Computed values

Task: estimate the harmonic transition-state theory on RPBE//rev-vdW-DF2 result for H loss from cyclo[CH2CH2CH2CH2CH2CH2CH2CH]* to the surface, giving cyclo[CH2CH2CH2CH2CH2CH2CHCH]* + H*, on Ir(111).
Answer: log10 of the forward rate constant in s⁻¹ (200 °C) 10.1, log10 of the forward rate constant in s⁻¹ (300 °C) 10.7, log10 of the forward rate constant in s⁻¹ (400 °C) 11.1 and log10 of the backward rate constant in s⁻¹ (300 °C, per site at unit coverages) 6.2

Q: What does harmonic transition-state theory on r²SCAN+rVV10//rev-vdW-DF2 give for dissociation of adsorbed CHNH2 into adsorbed CNH2 and an adsorbed H atom on Si-terminated MnP-type RhSi(011) (axes b < a < c) (remark: the same calculation in rev-vdW-DF2 missed its lab check on barriers)?
A: The log10 of the forward rate constant in s⁻¹ (200 °C) is -2.7, the log10 of the forward rate constant in s⁻¹ (300 °C) is 0.0, the log10 of the forward rate constant in s⁻¹ (400 °C) is 1.9 and the log10 of the backward rate constant in s⁻¹ (300 °C, per site at unit coverages) is 4.3.

Q: What does harmonic transition-state theory on r²SCAN+rVV10//rev-vdW-DF2 give for the reaction CH2NH2* → CHNH2* + H* on Mo/Si-terminated tetragonal MoSi2(110) (remark: the same calculation in rev-vdW-DF2 missed its lab check on barriers)?
A: The log10 of the forward rate constant in s⁻¹ (200 °C) is 5.2, the log10 of the forward rate constant in s⁻¹ (300 °C) is 6.5, the log10 of the forward rate constant in s⁻¹ (400 °C) is 7.4 and the log10 of the backward rate constant in s⁻¹ (300 °C, per site at unit coverages) is 6.2.

Task: estimate the harmonic transition-state theory on r²SCAN+rVV10//rev-vdW-DF2 result for the elementary step CH3CH(CH3)CH(CH3)CH3* + * → CH3CH(CH3)C(CH3)CH3* + H* on Ru(10-11) (remark: the same calculation in rev-vdW-DF2 missed its lab check on barriers).
Answer: log10 of the forward rate constant in s⁻¹ (200 °C) 5.4, log10 of the forward rate constant in s⁻¹ (300 °C) 6.6, log10 of the forward rate constant in s⁻¹ (400 °C) 7.4, log10 of the backward rate constant in s⁻¹ (300 °C, per site at unit coverages) 3.9 and log10 of the reaction probability per collision from the gas (300 °C) -1.1